Calculations on an O atom (neighbours Zn at 1.91 Å (which has 4 O), In at 2.06 Å (5 O), In at 2.14 Å (4 O); 3.15 Å from the defect) at an O vacancy (charge 0; the missing O was bonded to 1 In and 3 Zn; nearest metals In at 1.4 Å, Zn at 1.9 Å, Zn at 2.0 Å, Zn at 2.2 Å and Zn at 3.2 Å) in amorphous InGaZnO_x (In/Ga/Zn molar ratio 2/1/3) (convolved with a 1 eV broadening function, energies calibrated on the observed peak of ZnO) with r2SCAN with half a core hole (remark: such values missed their lab check; a learned potential made the glass) yield an O K-edge absorption onset at a cross section of 0.25 Mb of 531.14 eV, a spectral centroid E<sub>c</sub> of the oxygen K-edge absorption in the range 528 to 548 eV of 538.34 eV, an O K-edge XANES peak energy (peak 1 of 5) of 532.9 eV, a position of the 2nd of 5 oxygen K-edge absorption peaks of 534.2 eV, an energy of the 3rd of 5 peaks in the O K-edge XAS spectrum of 536.5 eV and an energy position of peak 4 of 5 in the O K-edge X-ray absorption near-edge structure of 540.3 eV.

Calculations on the gas-phase dissociation Mo(NtBu)Br → MoBr + NtBu with CCSD(T)//ωB97X-D3(BJ) (remark: not checked against measurements; a large triples correction) yield a BDE(0 K) of 4.94 eV.

With RPBE, we obtain for a 5-atom Re cluster on bare β-Mo2N(001) (unreacted with the surface) (remark: the same calculation in r2SCAN+rVV10 missed its lab check; rests on an intact structure that is metastable against reacting with the surface) an energy of the heaped or upright form relative to the flat-lying form of -1.20 eV.

Calculations on BaF<sub>2</sub> (Fm-3m) (C1 fluorite lattice, fully relaxed shear along [11-2] on the (111) plane) with r2SCAN yield a shear stress based on instantaneous area at a shear strain γ of 1.4% of 0.35 GPa, a shear stress based on instantaneous area at a shear strain γ of 3.5% of 0.89 GPa, a shear stress based on instantaneous area at a shear strain γ of 7% of 1.77 GPa, a shear stress based on instantaneous area at a shear strain γ of 10.5% of 2.65 GPa, a shear stress based on instantaneous area at a shear strain γ of 14% of 3.56 GPa and a shear stress based on instantaneous area at a shear strain γ of 17.5% of 4.47 GPa.

With r2SCAN+rVV10, we obtain for the reaction O-H* + SiMe2Cl2 → O-SiMe2Cl* + HCl (first ligand exchange) on α-cristobalite SiO2(101) with 4.9 single silanols per nm² (1.63 nm² cell) (remark: this method missed its lab check on barriers) a transition-state energy above the adsorbed reactants of 0.89 eV, a TS energy relative to isolated reactants of 0.36 eV, a back-reaction barrier from the surface-bound products of 0.95 eV and an effective activation barrier E<sub>eff</sub> (maximum height of any state above any preceding state, desorption included) of 0.89 eV.

With r2SCAN+rVV10, we obtain for an O atom (bonded to C, and to 2 Hf of the surface) of intact adsorbed Mo(CO)6 on pristine (001) facet of m-HfO<sub>2</sub> (adsorbate coverage of 0.95 per nm²) (remark: the surface is metastable, as it has a lower form; a bond of the surface opens) an O–C bond length of 1.37 Å, a min. O-Hf bond length (to surface) of 2.09 Å, a maximum O–Hf bond distance to the substrate of 2.34 Å and a vertical distance above the highest heavy atom of the adsorbate-free surface of -0.1 Å.

With G0W0@ωB97X-D3(BJ)//ωB97X-D3(BJ), we obtain for gaseous RuMe4 (name: tetramethylruthenium) (remark: not checked against measurements) an E<sub>B</sub> of occupied level 1 (numbered from the HOMO, degenerate levels grouped) of 7.9 eV, an E<sub>B</sub> of occupied level 2 (numbered from the HOMO, degenerate levels grouped) of 10.0 eV, an E<sub>B</sub> of occupied level 3 (numbered from the HOMO, degenerate levels grouped) of 10.7 eV, an E<sub>B</sub> of occupied level 4 (numbered from the HOMO, degenerate levels grouped) of 13.5 eV, an E<sub>B</sub> of occupied level 5 (numbered from the HOMO, degenerate levels grouped) of 14.1 eV and an E<sub>B</sub> of occupied level 6 (numbered from the HOMO, degenerate levels grouped) of 21.6 eV.

Calculations on an O atom (bonded to 1 In, 1 Ga and 2 Zn at 1.88 to 2.22 Å) in amorphous InGaZnO_x (In/Ga/Zn molar ratio 2/1/2) (quenched, defect-free, sample ID 6) with r2SCAN with semicore states (remark: such values missed their lab check; a learned potential made the glass) yield a ¹⁷O QCC (C_Q) of -1.00 MHz.

With r2SCAN, we obtain for oxygen-vacancy-assisted migration of oxygen-site chlorine in rutile GeO<sub>2</sub> (path: the lowest for long-range travel, charge +1) (remark: a rival form or path lies close; not checked against measurements) an energy barrier to migration with the cell volume changed hydrostatically by -1.5% of 4.822 eV, an energy barrier to migration with the cell volume changed hydrostatically by +1.5% of 4.141 eV, an E<sub>m</sub> at +2% biaxial (001) in-plane strain of 3.849 eV, an activation energy for migration in the most favorable orientation, uniaxially stressed along [100] to -1% strain of 4.531 eV and an activation energy for migration in the most favorable orientation, uniaxially stressed along [100] to +1% strain of 4.362 eV.

Calculations on diffusion of the pair of substitutional Fe and a vacancy on Ti sites along the Σ13 (510)[001] symmetric tilt grain boundary in rock-salt TiN with RPBE (remark: not checked against measurements) yield a defect segregation energy with respect to bulk TiN (negative = bound) of -0.93 eV.

Calculations on silicon-site aluminum in β-SiC (overall spin moment 1 μB when the defect charge is 0, 0 μB when it is -1) with HISS (remark: such barriers missed their lab check, and real ones can be far lower) yield a classical electron trapping barrier from configuration-coordinate potential energy curves, defect charge 0 before capture of 1.10 eV.

With r2SCAN, we obtain for the V_Al–P complex in Mo<sub>3</sub>Al (Pm-3n) (nearest neighbors of P: 12 Mo) (remark: rough, from a coarse k-mesh) a defect relaxation volume of -3.4 Å^3.

With PBEsol (partly with r2SCAN force constants) + T-matrix and Boltzmann transport, we obtain for indium-site beryllium in bixbyite In<sub>2</sub>O<sub>3</sub> (Ia-3) (beryllium relaxed away from the ideal C2 indium position, +3 charged defects at 1×10²⁰ per cm³, scattering by free carriers omitted) (remark: the same calculation in r2SCAN missed its lab check on dopants that give free carriers; the defect's scattering is probably a little low) an avg. phonon-defect scattering rate (ΔIFC only, f = 0.5 THz) of 0.16 ns⁻¹, an avg. phonon-defect scattering rate (ΔIFC only, f = 1 THz) of 2.6 ns⁻¹, an avg. phonon-defect scattering rate (ΔIFC only, f = 1.5 THz) of 14 ns⁻¹, an avg. phonon-defect scattering rate (ΔIFC only, f = 2 THz) of 65 ns⁻¹, an avg. phonon-defect scattering rate (ΔIFC only, f = 3 THz) of 140 ns⁻¹ and an avg. phonon-defect scattering rate (ΔIFC only, f = 4 THz) of 130 ns⁻¹.

Calculations on the reaction cyclo[CH2CH2CHCHCH2CHCHCH]* → cyclo[CH2CHCHCH2CHCHCHCH]* + H* on Al/Cu-terminated θ-CuAl2(101) with rev-vdW-DF2 yield a C-H bond length in the transition state (breaking bond) of 1.75 Å, a ν‡ (magnitude of the imaginary frequency, fixed slab) of 710 cm-1, a net QTAIM charge on the adsorbate in the transition state of -0.82 e and a zero-point vibrational energy correction to the forward reaction barrier of -0.20 eV.

Calculations on Si-Si scission by OH⁻(aq) (Si model cluster: Si(SiH<sub>3</sub>)F<sub>2</sub>-SiH<sub>3</sub>) (6 additional explicit water molecules, 1 M etchant, associative mechanism) with B3LYP-D4/C-PCM (remark: this method missed its lab check; the vibrations don't confirm a saddle) yield a Gibbs free energy at 25 °C of the upper point relative to the lower point (points taken from the ωB97M-V barrier) of 51.1 kJ mol⁻¹.

Calculations on gaseous SiMe2(OMe)2 (name: dimethoxydimethylsilane) with binary-encounter-Bethe (BEB) theory on G0W0 levels//ωB97X-D3(BJ) (remark: not checked against measurements) yield a k<sub>ion</sub> (Maxwellian electrons, k<sub>BT</sub> = 2 eV) of 2.8e-16 m³/s, a k<sub>ion</sub> (Maxwellian electrons, k<sub>BT</sub> = 3 eV) of 2.7e-15 m³/s, a k<sub>ion</sub> (Maxwellian electrons, k<sub>BT</sub> = 5 eV) of 2.1e-14 m³/s and a k<sub>ion</sub> (Maxwellian electrons, k<sub>BT</sub> = 10 eV) of 1.2e-13 m³/s.

With optB86b-vdW on r2SCAN geometries, we obtain for vacancy-assisted tin migration in Ru<sub>2</sub>Al<sub>3</sub> (I4/mmm) (from substitutional Sn on the Ru sublattice plus an Ru vacancy, the most stable pair having Sn on an Al site) (remark: not checked against measurements; an upper bound; activation energies built on it missed their lab check) a migration energy in the (001) plane of 3.43 eV, an upper bound on the 3D migration barrier of 6.19 eV and a highest saddle-point energy for solute jumps, relative to the most stable solute–vacancy pair of 2.40 eV.

With HSE06, we obtain for aluminum-site arsenic in α-Al<sub>2</sub>O<sub>3</sub> (R-3c) (spin-polarized, total moment 1 μB at charge state -3 and 0 μB at charge state -4, not the lowest-energy structure but a metastable one at charge state -4) (remark: one charge is never the lowest (negative U); an unsure charge correction; such values missed their lab check) a photoluminescence linewidth at 0 K for recombination of a valence-band hole with the defect in charge state -4 of 0.70 eV.

Calculations on In impurity in HfN (Fm-3m) (element-rich limits at μ<sub>i</sub> = μ<sub>i</sub>(pure element) or where a vacancy formation energy reaches zero, other compounds neglected) with r2SCAN (remark: this method missed its lab check) yield an equilibrium activation energy for diffusion by the Hf vacancy mechanism, relative to its most stable site (Hf-rich limit) of 5.40 eV, a Hf-rich equilibrium activation enthalpy of diffusion via V_N, with its most stable site as the zero of energy of 6.05 eV, a N-rich equilibrium activation enthalpy of diffusion via V_Hf, with its most stable site as the zero of energy of 4.52 eV and an equilibrium activation energy for diffusion by the N vacancy mechanism, relative to its most stable site (N-rich limit) of 8.70 eV.

Calculations on Al(CH<sub>3</sub>)<sub>2</sub>ClI* dissociating to Al(CH<sub>3</sub>)<sub>2</sub>I* + Cl* on Al/Cu-terminated η2-CuAl(001) (b < c < a) with rev-vdW-DF2 (remark: this method puts whole depositions too far uphill) yield a reaction energy E<sub>rxn</sub>, non-interacting separate adsorbates of -0.24 eV.

With PBEsol on HSE06 geometries, we obtain for a pair made of gallium-site indium and gallium-site lithium in monoclinic Ga<sub>2</sub>O<sub>3</sub> (charge -1, spin 1/2, on the Ga site with 4 O at a mean 1.84 Å and the Ga site with 6 O at a mean 2.00 Å, about C1 symmetry, nucleus: In with 6 O at 2.06 to 2.21 Å, part of the defect, 2.17 Å from the atom with the most spin) (remark: the isotropic part lacks core polarization) an isotropic hyperfine coupling constant a<sub>iso</sub> for ¹¹⁵In of -110 MHz and a b(¹¹⁵In) (A∥ = a + 2b) of -2.12 MHz.

With harmonic transition-state theory on rev-vdW-DF2, we obtain for WBr(ad) → W(ad) + Br(ad) on the Si-terminated tetragonal WSi<sub>2</sub>(112) slab pre-dosed with 14.5 Si per nm² (surface cell area 1.24 nm²) (remark: this method missed its lab check on clean surfaces' barriers; an adsorbed state may be short-lived; the barrier may be too high, as the path starts above the reactants' lowest state; the search may have missed a lower arrangement of the layer) a log10(k<sub>rev</sub>/s⁻¹) at 300 °C, per site at unit coverages of 4.9.

With ωB97X-D3(BJ), we obtain for the gas-phase conversion of MoCl<sub>3</sub>I<sub>2</sub> to MoCl<sub>2</sub>I<sub>3</sub> via protonolysis by HI with release of HCl a r_Mo–I (new bond in product 1) of 2.59 Å, a Mayer bond order of the new Mo-I bond in the first product of 1.27, a Hirshfeld charge of Mo in the first product of 0.47 e, a r_H–Cl (new bond in product 2) of 1.28 Å and a BO_Mayer(H–Cl) of the new bond in product 2 of 0.99.

Calculations on Zr in place of one N atom 4.8 Å below the N-terminated ε-TaN(10-11) surface (Zr relaxes off the site) with rev-vdW-DF2 (remark: this method missed its lab check on pure metals; metastable, as a structure with a displaced host atom lies over 1 eV lower) yield a replacement energy of N by Zr, with solid Zr as the Zr source and gaseous NH<sub>3</sub> minus 3/2 H<sub>2</sub> as the N reservoir of 10.63 eV.